Formula & Space group & Functional & Result \\
\hline
Mn$_6$NiPdN$_2$ & P4/mmm & DFT (r2SCAN) & interband ε2 (3 eV) 14; interband ε2 (5 eV) 7.9 \\
NbWNi$_6$ & Pmm2 & DFT (r2SCAN) & interband ε2 (0.5 eV) 40; interband ε2 (0.75 eV) 30; interband ε2 (1 eV) 36; interband ε2 (1.25 eV) 36; interband ε2 (1.5 eV) 36; interband ε2 (2 eV) 37 \\
PtAuZn6 & R-3m & DFT (r2SCAN) & interband ε2 (0.5 eV) 28; interband ε2 (0.75 eV) 22; interband ε2 (1 eV) 9.2; interband ε2 (1.25 eV) 8.6; interband ε2 (1.5 eV) 12; interband ε2 (2 eV) 18 \\
LaAg$_2$Si$_2$ & P4/nmm & DFT (r2SCAN) & interband ε2 (3 eV) 13; interband ε2 (5 eV) 6.5 \\
V$_3$WCr$_2$ & P4/mmm & DFT (r2SCAN) & interband ε2 (0.5 eV) 75; interband ε2 (0.75 eV) 33; interband ε2 (1 eV) 24; interband ε2 (1.25 eV) 19; interband ε2 (1.5 eV) 25; interband ε2 (2 eV) 29 \\
Ca$_3$RhZn$_3$ & C2/m & DFT (r2SCAN) & interband ε2 (3 eV) 6.0; interband ε2 (5 eV) 3.2 \\
Sc2IrPd & Fm-3m & DFT (r2SCAN) & interband ε2 (3 eV) 7.0; interband ε2 (5 eV) 15 \\
FeAl$_2$ & Fd-3m & DFT (r2SCAN) & interband ε2 (0.5 eV) 35; interband ε2 (0.75 eV) 35; interband ε2 (1 eV) 35; interband ε2 (1.25 eV) 41; interband ε2 (1.5 eV) 30; interband ε2 (2 eV) 25 \\
ZrRhCu$_4$ & F-43m & DFT (r2SCAN) & interband ε2 (0.5 eV) 63; interband ε2 (0.75 eV) 49; interband ε2 (1 eV) 37; interband ε2 (1.25 eV) 44; interband ε2 (1.5 eV) 20; interband ε2 (2 eV) 25 \\
Ca$_5$Ga$_2$Al$_3$Sn & P-6m2 & DFT (r2SCAN) & interband ε2 (3 eV) 13; interband ε2 (5 eV) 6.3 \\
Mg$_2$Ni$_2$In$_3$ & C2/m & DFT (r2SCAN) & interband ε2 (0.5 eV) 49; interband ε2 (0.75 eV) 36; interband ε2 (1 eV) 30; interband ε2 (1.25 eV) 28; interband ε2 (1.5 eV) 25; interband ε2 (2 eV) 21 \\
Y$_2$Rh$_3$GaSi$_4$ & P-4m2 & DFT (r2SCAN) & interband ε2 (3 eV) 12; interband ε2 (5 eV) 8.4 \\
VIr5 & Cmmm & DFT (r2SCAN) & interband ε2 (3 eV) 25; interband ε2 (5 eV) 9.0 \\
LaCu$_2$Sb$_2$O$_4$Te$_2$ & I4/mmm & r²SCAN+rVV10 & interband ε2 (0.5 eV) 8.8; interband ε2 (0.75 eV) 6.9; interband ε2 (1 eV) 18; interband ε2 (1.25 eV) 8.4; interband ε2 (1.5 eV) 5.0; interband ε2 (2 eV) 5.2 \\
MnNi$_4$Ir & Cmmm & DFT (r2SCAN) & interband ε2 (0.5 eV) 97; interband ε2 (0.75 eV) 78; interband ε2 (1 eV) 59; interband ε2 (1.25 eV) 45; interband ε2 (1.5 eV) 36; interband ε2 (2 eV) 29 \\
TiRuRhZn & P4mm & DFT (r2SCAN) & interband ε2 (3 eV) 22; interband ε2 (5 eV) 11 \\
SrCaCuSi$_3$ & Fmmm & DFT (r2SCAN) & interband ε2 (3 eV) 13; interband ε2 (5 eV) 7.0 \\
Pd6Zn2As & P42/mnm & DFT (r2SCAN) & interband ε2 (3 eV) 11; interband ε2 (5 eV) 6.0 \\
LaMgAgZn & F-43m & DFT (r2SCAN) & interband ε2 (3 eV) 11; interband ε2 (5 eV) 5.9 \\
Pd$_2$Ag$_3$ & P4/mmm & DFT (r2SCAN) & interband ε2 (3 eV) 8.4; interband ε2 (5 eV) 4.0 \\
ZrAg$_2$ & I4/mmm & DFT (r2SCAN) & interband ε2 (3 eV) 8.7; interband ε2 (5 eV) 9.3 \\
Mg$_3$Ni$_2$IrIn$_3$ & P-62m & DFT (r2SCAN) & interband ε2 (0.5 eV) 68; interband ε2 (0.75 eV) 60; interband ε2 (1 eV) 34; interband ε2 (1.25 eV) 25; interband ε2 (1.5 eV) 23; interband ε2 (2 eV) 14 \\
Ta5Ge3B & P63/mcm & DFT (r2SCAN) & interband ε2 (3 eV) 16; interband ε2 (5 eV) 12 \\
ScTiNiCu & F-43m & DFT (r2SCAN) & interband ε2 (3 eV) 12; interband ε2 (5 eV) 11 \\